{"compound": "MgCd3O4", "space_group": "Amm2", "system": "(010) surface, 8.7 Å film", "method": "PBEsol", "CBM depth below vacuum [eV]": 5.39}
{"compound": "BSbO4(100)", "space_group": "I-4", "system": "12.0 Å film", "method": "r2SCAN", "CBM depth below vacuum [eV]": 3.82}
{"compound": "MoReS2Te2", "space_group": "Imm2", "system": "(110) surface, 10.0 Å film", "method": "r²SCAN+rVV10", "CBM depth below vacuum [eV]": 4.57}
{"compound": "In2AlP2As(11-20)", "space_group": "P3m1", "system": "4.2 Å film", "method": "LDA", "CBM depth below vacuum [eV]": 3.67}
{"compound": "Rb2S3(100)", "space_group": "Cmc21", "system": "3.7 Å film", "method": "PBE+D3(BJ)", "CBM depth below vacuum [eV]": 2.89}
{"compound": "CrOCl", "system": "sheet", "method": "HSEsol", "CBM depth below vacuum [eV]": 4.19}
{"compound": "Sn2GeSeTe2", "space_group": "P3m1", "system": "(11-20) surface, 8.7 Å film", "method": "HSE06@PBE", "CBM depth below vacuum [eV]": 3.87}
{"compound": "CaGaGeH(11-20)", "space_group": "P3m1", "system": "10.4 Å film", "method": "revPBE", "CBM depth below vacuum [eV]": 3.48}
{"compound": "Ta2O5(100)", "space_group": "Cmmm", "system": "5.8 Å film", "method": "r2SCAN", "CBM depth below vacuum [eV]": 3.58, "lab value": "Ta2O5 (phase not stated): electron affinity = 3.3 eV"}
{"compound": "orthorhombic tridymite (SiO2)", "space_group": "C2221", "system": "(110) face, 13.0 Å film", "method": "r2SCAN", "CBM depth below vacuum [eV]": 4.65, "lab value": "SiO2 (phase not stated): electron affinity = 0.9 eV"}
{"compound": "Mg3P2(11-20)", "space_group": "P-3m1", "system": "6.2 Å film", "method": "PBEsol", "CBM depth below vacuum [eV]": 4.00}
{"compound": "LaOI", "space_group": "P4/nmm", "system": "sheet, 2 layers", "method": "revPBE+D3(BJ)", "CBM depth below vacuum [eV]": 3.06}